DFT results

| formula | symmetry | system | theory | remark | result |
|---|---|---|---|---|---|
| Li7Ge2 (lithium germanide) | No. 65 | r2SCAN structure, axes c < a < b | PBEsol + Boltzmann transport with a constant mean free path | not checked against measurements | transverse ordinary magnetoresistance Δρ/ρ0 (three-axis mean, B × mean free path = 100 T·nm) 1.2 %; transverse ordinary magnetoresistance Δρ/ρ0 (three-axis mean, B × mean free path = 1000 T·nm) 45 %; orbital Δρ∥/ρ0 averaged over three axes at Bℓ = 100 T·nm 0.47 %; orbital Δρ∥/ρ0 averaged over three axes at Bℓ = 1000 T·nm 22 % |
| NiSi2 | - | A step (close-packed, with a square microfacet) on the (111) surface, fluorite structure, unreconstructed, terrace ending in a whole Si-Ni-Si layer, one layer high, from the vicinal (112) surface with terraces 8.8 Å wide, second lowest-energy edge termination in PBEsol at midway chemical potentials, whose least coordinated atom is Si with 5 neighbours, with 1 more Si atom per period than the crystal and its terraces would have | r2SCAN+rVV10 on rescaled PBEsol geometries | this method missed its lab check | formation energy per step period at the center of the chemical potential range bounded by the pure elements 1063 meV; step line energy at the midpoint of the chemical potential range bounded by the pure elements 279.6 meV/Å; ledge energy per edge period in equilibrium with a pure nickel reservoir 1335 meV; ledge energy per edge period in equilibrium with a pure silicon reservoir 792 meV |
| deposition of MoSi2(s) from MoF5(g) and 13/2 SiHCl3(g), releasing 13/4 SiCl4(g), 5/4 SiF4(g) and 13/2 HCl(g) | - | - | ωB97M(2) with measured sublimation enthalpies and rev-vdW-DF2's formation energy of the solid | the same calculation in ωB97M-V missed its lab check | reaction enthalpy ΔH at T = 298 K -3.57 eV |
| a-SiO2 with a surface OH coverage of 4.1 per nm² | - | reaction C3H9Si* + NH3 → C3H11NSi + H* at a full inhibitor layer of (dimethylamino)trimethylsilane (bound by SiMe3(NMe2) + H* → SiC3H9* + C2H7N; 2.8 per nm²), 1.45 nm² cell | r2SCAN+rVV10 | one patch of a glass that a learned potential made; the slab has a lower form | final-state (FS) bond length of the new H–O bond 0.96 Å |
| the gas-phase abstraction Cu(iPr-amd) + H → Cu(CH3CH(CH3)NC(CH3)NC(CH3)CH3) + H2 | - | iPr-amd: N,N'-diisopropylacetamidinate | PBE0-D3(BJ)//ωB97X-D3(BJ) | the same calculation in ωB97M-V missed its lab check on transition metals' reaction enthalpies | enthalpy change of the reaction at 298 K -98.8 kJ mol⁻¹ |
| anatase TiO2 | I41/amd | vanadium (V, which isn't a vacancy) on Ti's site, in its lowest form at each charge | HSE06 | not checked against measurements | minimum principal component of the elastic dipole tensor, charge state +1, Fermi level at the valence band maximum (positive for expansion) -3.4 eV; intermediate principal double-force moment of the defect (elastic dipole, positive = expansive), charge +1, Fermi level at the top of the valence band -2.9 eV; maximum eigenvalue of the elastic dipole tensor Pij for q = +1 and EF = E_VBM (positive = expansive) -1.1 eV |
| rutile-type TiO2–HfO2 superlattice with (001) interfaces | - | 5 and 1 cation planes in turn, stress-free, space group C2/m, the ideal rutile cell's axes a ≤ b, single domain at 0 K and fixed strain | r2SCAN+rVV10 with PBEsol's Born charges and ε∞ | this method missed its lab check; the rutile cell can't hold a distortion that may lower it; undoped rutile TiO2 comes out much too soft | finite-field dielectric constant along the stacking direction between ±1 MV/cm 251; field-induced out-of-plane polarization at 1 MV/cm 22.09 μC/cm2; volumetric energy density on charging to 1 MV cm⁻¹ perpendicular to the layer planes 8.53 J/cm³ |
| Σ9 (111)/(-1-15)[1-10] asymmetric tilt grain boundary in CsCl-type IrAl | - | - | r2SCAN | not checked against measurements | grain boundary energy per unit area 1.6 J m⁻²; area-normalised excess volume 0.51 Å |
| gaseous ZrClI | - | name: chloroiodozirconium | ωB97M-V//ωB97X-D3(BJ) | a ground state's spin is unsure | Zr 5s character of the excess-electron orbital in the relaxed anion 58 %; Zr 4d character of the excess-electron orbital in the relaxed anion 39 %; root-mean-square radius of the excess electron's orbital at the optimized anion geometry 2.2 Å |
| H3PO4-mediated Si–N bond cleavage in the Si(OH)3-NH2 cluster model of SiN_x in water | - | 3 further explicit waters, etchant at 1 mol/L, associative path | ωB97M-V/SMD//B3LYP-D4 | this method missed its lab check | ΔG(separated reactants → reactant complex) at 25 °C -2.0 kJ mol⁻¹; G(TS1) − G(separated reactants) for Si–O formation at 25 °C 2.6 kJ mol⁻¹; free energy of the adduct intermediate relative to the isolated reactants at 25 °C -33.7 kJ mol⁻¹; ΔG of TS2 vs. separated reactants (Si–N cleavage, 25 °C) -7.3 kJ mol⁻¹; ΔGPC relative to isolated reactants (T = 25 °C) -67.5 kJ mol⁻¹ |
| ligand redistribution NbCl5(g) + SiH(CH3)3(g) → NbHCl4(g) + SiCl(CH3)3(g) | - | - | transition-state theory with Eckart tunneling on PBE0-D3(BJ)//ωB97X-D3(BJ) | not checked against measurements | log₁₀ of the rate coefficient in cm³ molecule⁻¹ s⁻¹ at 100 °C in the high-pressure limit -20.4; log₁₀ of the rate coefficient in cm³ molecule⁻¹ s⁻¹ at 200 °C in the high-pressure limit -19.2; log₁₀ of the rate coefficient in cm³ molecule⁻¹ s⁻¹ at 300 °C in the high-pressure limit -18.4; log₁₀ of the rate coefficient in cm³ molecule⁻¹ s⁻¹ at 400 °C in the high-pressure limit -17.8 |
| amorphous InGaZnO4 (a-InGaZnO4) | - | Ga atom (bonded to 4 O; 3.55 Å from the defect) at an O vacancy holding one H (charge +1; as H on metal; the missing O was bonded to 1 Ga and 3 Zn; nearest metals Zn at 1.8 Å, Zn at 1.9 Å, Zn at 2.6 Å, Ga at 3.0 Å and In at 3.4 Å) | LAK on r2SCAN geometries | such values missed their lab check; a learned potential made the glass | ⁷¹Ga quadrupole coupling constant (C_Q) 18.8 MHz |
| the gas-phase reaction Al(iPr-amd)Cl2 → Al(iPr-amd)Cl + Cl | - | iPr-amd: N,N'-diisopropylacetamidinate | ωB97M-V//PBE0-D3(BJ) | not checked against measurements | reaction enthalpy ΔrH at T = 298 K 535.4 kJ mol⁻¹ |
| Zr at a Σ = 7 (321)[-111] symmetric tilt boundary in BCC Mo | - | one solute atom per 0.93 nm² | PBEsol | only its sign in r2SCAN was checked against measurements | Rice-Wang change in work of separation per solute atom, solute at its most stable site on either fracture surface (negative if embrittling) -0.14 eV |
| gas-phase reaction Al(N(CH3)2)(CH3)2 → AlH(CH3)2 + CH3NCH2 | - | - | r2SCAN+rVV10//PBE0-D3(BJ) | the same calculation in ωB97M-V missed its lab check | reaction enthalpy ΔrH at T = 298 K 196.1 kJ mol⁻¹ |
| bare Rh(111) | - | Cl atom (bonded to 3 Rh of the surface; one of 2 alike) of the adsorbed product of the step MoO2Cl* → MoO2* + Cl* (earlier: MoO2Cl2 dissociates at its bond to Cl), coverage 1.01 per nm² | r2SCAN ΔSCF on r2SCAN+rVV10 geometries | its lab check passed, but had no case like this; the product may have lower forms | BE(Cl 2p3/2) relative to the Fermi edge with single-line experimental calibration 198.53 eV |